First-principles data

- wurtzite GaN (P63mc), Mn on Ga's site next to a vacancy of N, charge +1, spin 2, about Cs symmetry, nucleus: Ga with 4 N at 1.93 to 1.98 Å, 3.12 Å from the atom with the most spin, mean of 2 alike: HSE06 (remark: the isotropic part lacks core polarization) principal value of A(⁶⁹Ga) closest to zero 8.24 MHz, intermediate-magnitude principal value of the ⁶⁹Ga hyperfine tensor 8.44 MHz, principal value of A(⁶⁹Ga) with the greatest magnitude 10.2 MHz